Calculated properties

Compound & Space group & System & Theory & Remark & Result \\
\hline
Zn2SiO4 glass & - & reaction Si-O + NH3 → Si-NH2 + H-O of one molecule with one Si-O bond, a single Si–O bond of 1.6 Å picked for a low-lying TS, where the attacked Si has 4 O neighbours and the leaving O has 1 Si and 1 Zn, inclined at 109° to the bond, with the molecule nearby before it reacts & r2SCAN+rVV10 & a learned potential made the glass; other bonds change too & distance between the attacked Si and the leaving O 1.63 Å; interatomic distance from the attacked Si center to the N of the reacting molecule 3.21 Å; N–H distance (N from the molecule, H the transferred atom) 1.03 Å; distance of the transferred hydrogen atom from the leaving oxygen atom 1.75 Å \\
magnesium-containing Σ = 7 (321)[-111] symmetrical tilt boundary in face-centred cubic Rh & - & on Rh sites, solute coverage 3.7 atoms/nm² & PBEsol + Landauer transport & the same calculation in r2SCAN missed its lab check on pure metals' clean boundaries; the solute changed the boundary's structure; may not be converged & solute-induced increase in specific grain boundary resistance 0.151 fΩ m²; specific resistance (resistance × area) 0.657 fΩ m²; mean electron reflection probability 60.1 %; area-normalized Landauer conductance 0.9149 ×10¹⁵ S/m² \\
beryllium & P63/mmc, hexagonal & stretched along [0001], otherwise unconstrained & r²SCAN & - & strain perpendicular to both the pulling direction and [2-1-10] at 1% axial extension 0.0 %; strain perpendicular to both the pulling direction and [2-1-10] at 2.5% axial extension 0.0 %; strain perpendicular to both the pulling direction and [2-1-10] at 5% axial extension 0.0 %; strain perpendicular to both the pulling direction and [2-1-10] at 7.5% axial extension -0.3 %; strain perpendicular to both the pulling direction and [2-1-10] at 10% axial extension -0.5 %; strain perpendicular to both the pulling direction and [2-1-10] at 12.5% axial extension -0.9 % \\
diamond (carbon) & - & Au_C defect, total magnetic moment 2 μB for q = -1 and 1 μB for q = -2 & HISS & such barriers missed their lab check, and real ones can be far lower & Marcus barrier for conduction-band electron capture by the -1 charge state 0.92 eV \\
entrance-channel complex of the protolysis Ga(CH3)3(g) + (CH3)3CNH2(g) → Ga((CH3)3CNH)(CH3)2(g) + CH4(g) & - & S = 0 & PBE0-D3(BJ)//ωB97X-D3(BJ) & not checked against measurements & H_rel (298 K, separated reactants as zero) -80.8 kJ/mol \\
gaseous Ir(Me-amd)(C2H4)2 & - & name: (N,N'-dimethylacetamidinato)bis(ethylene)iridium & G0W0@ωB97X-D3(BJ)//ωB97X-D3(BJ) & not checked against measurements & E_B of occupied level 7 (numbered from the HOMO, degenerate levels grouped) 9.9 eV; E_B of occupied level 8 (numbered from the HOMO, degenerate levels grouped) 11.6 eV; E_B of occupied level 9 (numbered from the HOMO, degenerate levels grouped) 11.8 eV; E_B of occupied level 10 (numbered from the HOMO, degenerate levels grouped) 12.0 eV; E_B of occupied level 11 (numbered from the HOMO, degenerate levels grouped) 12.6 eV; E_B of occupied level 12 (numbered from the HOMO, degenerate levels grouped) 13.6 eV \\
titanium & P63/mmc, hexagonal & step kink (close-packed steps, A/B alternating) on the (0001) surface, unreconstructed, from vicinal (-1 3 -2 18), kink spacing 7.2 Å, terrace width 9.0 Å, averaged over A and B steps and over Ti atoms with coordination number 8 (cutoff 3.41 Å) & PBEsol & - & displacement u_⊥ from the bulk lattice site (normal to the vicinal plane, positive outwards) -0.20 Å; mean signed deviation of bond lengths from their bulk values -1.8 %; centroid of the occupied d-projected DOS with respect to E_F -1.05 eV \\
layered hexagonal phase of ZnO containing sodium at 16.7% and gallium at 16.7% of the cation sites, constrained to stay flat & - & fully relaxed Zn32Na8Ga8O48 supercell, one special quasi-random structure & r2SCAN+rVV10 & - & mean q_B(Zn) 1.30 e; mean q_B(Na) 0.85 e; mean q_B(Ga) 1.93 e; mean q_B(O) -1.33 e \\
N dangling bond (backed by two Si) with S in place of the N near the interface of SiO2 on Si3N4 & - & a-Si3N4 side of interface 1, d = 4.4 Å & HSE06 & one site in one model & integrated spin density in charge state +2 0.00 Bohr magnetons; nearest-neighbor distance of the S atom, to N, charge state +2 1.868 Å; IAO charge on the sulfur atom (q = +2) -0.07 e \\
an O vacancy with added 2 H near the interface of amorphous Al2O3 on SnO(001) & - & 1.1 Å into the amorphous Al2O3 from interface 1 & HSE06+D3(BJ) & one site in one model; shallow levels aren't counted & stable charge state q for E_F anywhere in the SnO band gap 0.00 e \\
gallium nitride & P63mc, hexagonal & Na interstitial at a perfect basal screw dislocation, Burgers vector 1/3⟨11-20⟩, line along ⟨11-20⟩, core structure: shuffle set, in the middle of a six-membered ring, one defect per 12.7 Å of line & HSE06 on r2SCAN geometries & not checked against measurements & lowest-formation-energy charge state in the dislocation core, E_F at midgap 1 e; stable q (bulk site, E_F − E_V = E_g/2) 1 e; charge transition level ε(+2/+1) at the dislocation core, relative to the bulk VBM 0.69 eV; charge transition level ε(+1/0) at the dislocation core, relative to the bulk VBM 1.93 eV; charge transition level ε(0/-1) at the dislocation core, relative to the bulk VBM 2.21 eV \\
one adsorbed zirconium atom at a step with a triangular microfacet (B type) on the (111) surface of iridium & - & - & transition-state theory on PBEsol with r2SCAN+rVV10's prefactor & the same calculation in r2SCAN+rVV10 missed its lab check on barriers & rate constant k(25 °C) per path for descent of the step by hopping 0.069 s⁻¹; rate constant k(100 °C) per path for descent of the step by hopping 36 s⁻¹; rate constant k(250 °C) per path for descent of the step by hopping 45000 s⁻¹; rate constant k(400 °C) per path for descent of the step by hopping 2.3e+06 s⁻¹ \\
reaction RuCp2* → Ru(cyclo[CCHCHCHCH])(Cp)* + H* on Ru(10-15) precovered with 1.8 (Cp) per nm² & - & cell cross-section 1.69 nm^2 & rev-vdW-DF2 & this method missed its lab check on clean surfaces' barriers; an adsorbate's ring lies on the surface, and has nearly left its metal & intrinsic activation energy of the surface step, from the adsorbed reactant 0.37 eV \\
HZO & Pc, monoclinic & N_O defect, at an O site coordinated by 2 Hf and 2 Zr (mean distance 2.19 Å), magnetic moment 1 μB in charge state +6 and 0 μB in charge state +5 & HISS & it has rearranged away from the named sites; one charge is never the lowest (negative U); an unsure charge correction; a lower structure may be missing; the host itself traps this carrier about as well; this method missed its lab check & (+6/+5) defect level above the top of the valence band 0.57 eV; (+6/+5) defect level below the bottom of the conduction band 5.92 eV \\
a-InGaZnO (In:Ga:Zn = 2:3:1) & - & O atom (bonded to 2 In and 2 Ga; 2.57 Å from the defect) at interstitial H (charge -1; as a hydroxyl; nearest metals Ga at 2.3 Å, In at 2.7 Å, In at 2.8 Å, In at 3.1 Å and Ga at 3.2 Å) & r²SCAN & such values missed their lab check; a learned potential made the glass; it may ionize in a larger cell; metals trap two of the electrons, and in HSE06 such forms are almost never as stable as charge +1 & nuclear quadrupole coupling constant C_Q of ¹⁷O -3.56 MHz; quadrupole asymmetry parameter η 0.43 \\
C-doped BaTiO3 perovskite (1 C replacing Ti per 8 f.u.) & - & sp. gr. R3m, zero applied stress, pseudo-cubic basis with c ≥ b ≥ a & PBEsol & not checked against measurements; functionals give different forms of the perovskite cell; the cell is polar, so this may be a frozen ferroelectric's response; includes local shifts around the defects & point-charge polarization with formal ionic charges 39.4 μC/cm² \\
gallium phosphide & - & Sn_P defect, charge +1, spin 1, about C3v symmetry, nucleus: P with 4 Ga at 2.34 to 2.38 Å, 3.88 Å from the atom with the most spin, mean of 6 alike & r2SCAN on HSE06 geometries & the ground state is unsure & site spin magnetisation (Voronoi-cell integration) 0.070 electrons \\
the reaction AlH3(N(CH3)3)* → AlH3* + N(CH3)3* on Al/Sc-terminated Al3Sc(111) precovered with 2.5 (MeCp) per nm² & - & 2.03 nm² cell & harmonic transition-state theory on rev-vdW-DF2 & this method missed its lab check on clean surfaces' barriers; the surface itself rearranges; the layer rearranges into a higher form than its reference, and a lower one may exist; may include a further rebuilding of the surface; may be too fast, as any rise to the separated fragments isn't counted & log10 of the reactive sticking probability at 300 °C, assuming no blocking by the layer -1.9 \\
the aqueous cleavage of the Si-C bond of SiF3-CH2Si(OH)3 (a cluster model of SiC or SiCO) by HF2⁻ & - & 3 further explicit waters, etchant at 1 mol/L, associative path & B3LYP-D4/C-PCM & this method missed its lab check & ΔG at 25 °C from the lower to the upper of the two points defining the ωB97M-V barrier 122.4 kJ/mol \\
clean (-111)-oriented monoclinic ZrO2 surface & - & I atom (bonded to Hf, and to Zr of the surface; I-Hf 2.95 Å, I-surface Zr 3.06 Å) of intact adsorbed HfI4, coverage 0.75 × 10¹⁴ cm⁻² & HSE06 ΔSCF on r2SCAN+rVV10 geometries & its lab check passed, but had no case like this & E_B(I 3d5/2) (adsorbate-free surface E_vac = 0, calibrated to one experimental line) 624.38 eV \\
Ge atom dissolved interstitially in amorphous SiBCN with 8% H content & - & averaged over cells with only the lowest-energy site of each counted & r²SCAN & not checked against measurements; the glass is a bond-switching model; the guest binds to a flaw of the glass in some cells; charge or spin leaves the guest in some cells; a charge between them is left out, as it didn't stay on the guest; inside a band & (+4/+2) defect level above the top of the valence band -0.83 eV \\
orthorhombic Hf0.5Zr0.5O2 between TiN(111) electrodes with 5.6 more O per nm² & - & Ti atom (bonded to 3 N at 1.98 to 2.11 Å, 2 O at 2.15 to 2.17 Å and 1 Cl at 2.35 Å; bonded to the added Cl; in the electrode's outer plane that the polarization points towards) at Cl on O's site (1.5 Å into the orthorhombic Hf0.5Zr0.5O2 from the electrode's outer plane that the polarization points towards) in a stack & PBEsol ΔSCF on r2SCAN geometries & atoms' shifts narrowly missed their lab check; one small model of the interface; the oxide has a head-to-head domain wall & Fermi-level-referenced Ti 2p3/2 binding energy (calibrated with one measured line) 455.04 eV; Ti 2p BE shift vs. the mean BE inside the defect-free electrode -0.56 eV; initial-state term of the Ti 2p XPS chemical shift, measured from the mean peak position within the electrode of the model without the defect -0.44 eV; screening contribution to the Ti 2p binding-energy shift, referenced to the average inside the electrode of the defect-free stack -0.12 eV \\
Al1 Os1 & Pm-3m, cubic & Na dissolved, chemical potentials bounded by the elemental phases or spontaneous vacancy formation, competing compounds not considered & RPBE on r2SCAN geometries & the same calculation in r2SCAN missed its lab check; this route is in doubt & activation energy for Os-vacancy-mediated diffusion at equilibrium under Os-rich conditions, referenced to the most stable site 3.68 eV; Os-rich equilibrium activation enthalpy of diffusion via V_Al, with its most stable site as the zero of energy 6.36 eV; Al-rich equilibrium activation enthalpy of diffusion via V_Os, with its most stable site as the zero of energy 2.95 eV; activation energy for Al-vacancy-mediated diffusion at equilibrium under Al-rich conditions, referenced to the most stable site 8.53 eV \\
HF-adsorbed fluorinated m-HfO2(-111) (rearranged, with surface F, 1.5 HF/nm²) & - & 1.31 nm^2 surface supercell & HSE06//r2SCAN+rVV10 & a rebuilt layer, which a real surface needn't reach & vacuum-level shift ΔE_vac from the unmodified surface, with the slab-interior potential as reference -0.32 eV \\
a free-standing (-111) film of 6 cation layers cut from monoclinic (P21/c) HfO2 & - & with 2 H2O taken up on each face, doped with 1 Si for Hf per 44 Å² cell, dopants in the middle layers & LDA on r2SCAN+rVV10 geometries & not checked against measurements & energy to dissolve Si, consuming low cristobalite and producing monoclinic HfO2 1.759 eV per Si \\
polar orthorhombic (Pca21) ZrO2 with La on 6.25% of the cation sites and Nb on 6.25% of the cation sites & - & clamped to the polar phase's (001) plane at -2% biaxial strain, in its own lowest orientation, one quasi-random Zr28La2Nb2O64 cell & LDA & not checked against measurements & shortest cell edge in the pseudocubic setting 4.951 Å; middle pseudocubic lattice parameter 5.126 Å; largest pseudocubic lattice parameter 5.255 Å \\
aqueous conversion of [Fe(C6H5O2)(H2O)4]⁺ (octahedral, quintet, ligand bound by 1 phenolic O and 1 phenolic OH, protonated at coordinated phenolic O) to [Fe(C6H5O2)(H2O)5]⁺ (octahedral, quintet, ligand bound by 1 phenolic O, protonated at phenolic O) & - & balanced by liquid water; ligand, in any protonation state: catecholate & LC-ωPBE-D3(BJ)/SMD//B3LYP-D4 with no outer waters & not checked against measurements & ΔG°(25 °C) 11.0 kJ/mol \\
hydroxylated wurtzite ZnO(10-10), with 3.0 terminal OH, 3.0 bridging OH and 3.0 H2O per nm² & - & C atom (in C4H12NSi; bonded to 2 H, N and C; one of 2 alike) of the adsorbed product of the step O-H* + SiH2(NEt2)2 → O-SiH2(NEt2)* + HNEt2, coverage 0.75 per nm² & r2SCAN ΔSCF on r2SCAN+rVV10 geometries & not checked against measurements; the product may have lower forms & C 1s binding energy shift relative to the C bonded to 2 H, N and C in SiH2(NEt2)2 vapor -1.08 eV; initial-state part of the C 1s shift (relative to C bonded to 2 H, N and C in gaseous SiH2(NEt2)2) -0.11 eV; final-state (screening) part of the C 1s shift (relative to C bonded to 2 H, N and C in gaseous SiH2(NEt2)2) -0.97 eV \\
a-InGaZnO (In:Ga:Zn = 4:1:1) & - & O atom (neighbours Ga at 1.84 Å (which has 5 O), In at 2.09 Å (5 O), In at 2.17 Å (6 O)), defect-free, melt-quenched sample 6, broadened by 1 eV, energy scale aligned to the experimental peak of ZnO & r2SCAN with a full core hole & not checked against measurements; a learned potential made the glass & X-ray absorption cross-section σ at O K-edge peak 1 of 2 1.21 Mb; O K-edge absorption cross section at the 2nd of 2 peaks 0.75 Mb \\
the gas-phase protolysis In(NH2)2Cl + NH3 → In(NH2)3 + HCl & - & - & collision-limit rate theory on ωB97M-V//ωB97X-D3(BJ) & this method missed its lab check on rates; no saddle was found, and the real rate may be far lower & upper bound on log10(reaction probability per collision) at 100 °C (high-pressure limit) -16.2; upper bound on log10(reaction probability per collision) at 200 °C (high-pressure limit) -12.9; upper bound on log10(reaction probability per collision) at 300 °C (high-pressure limit) -10.7; upper bound on log10(reaction probability per collision) at 400 °C (high-pressure limit) -9.1 \\
bare NiSi(010), in the setting Pnma, whose b is the shortest axis & - & surface Si atom (bonded to 4 Ni and Si, and to Cl of the adsorbate; level with the adsorbate-free surface's top heavy atom) beside intact adsorbed AlMeCl2, coverage 0.89 per nm² & r2SCAN+rVV10 & the thin slab distorts; the surface is metastable, as it has a lower form; at best metastable, as a reacted form is lower & d_min(Si–Ni) 2.27 Å; Si-Ni bond length (max) 2.41 Å; Si–Si bond length 2.44 Å; r(Si_surf–Cl_ads) 2.29 Å \\
magnesium oxide & - & Cr_Mg defect, charge +2, spin 1, about C2h symmetry, nucleus: Cr with 6 O at 1.92 to 1.99 Å, part of the defect and with the most spin & HSE06 & transition-metal guests' couplings missed their lab check; the orbital term is left out, and may be large & A_iso(⁵³Cr) 28.7 MHz; ⁵³Cr dipolar hyperfine coupling A_dip (A∥ = A_iso + 2A_dip) -13.5 MHz \\